{"formula": "reaction NiCp(NO)(g) + 3 SiH2I2(g) → NiSi2(s) + SiI2(g) + 2 C2H2(g) + CO(g) + NH3(g) + 4 HI(g)", "xc": "rev-vdW-DF2", "remark": "this method missed its lab check, putting depositions too far uphill", "electronic contribution to the reaction energy [eV]": 5.05, "ΔG at 200 °C with each gas at 1 bar [eV]": 1.33, "ΔG at 300 °C with each gas at 1 bar [eV]": 0.61, "ΔG at 400 °C with each gas at 1 bar [eV]": -0.11}
{"formula": "yttrium-doped wurtzite Al0.67Sc0.33N (8.33% of cation sites)", "case": "single-domain (0001) epitaxial film, 0% biaxial strain, alloy modeled by one Al28Sc16Y4N48 SQS", "xc": "LDA", "remark": "not checked against measurements", "piezoelectric coefficient e33 [C/m2]": 2.94, "piezoelectric coefficient e31 [C/m2]": -0.82, "piezoelectric coefficient e15 [C/m2]": -0.29, "piezoelectric stress constant e31,f of a clamped thin film [C/m2]": -3.16}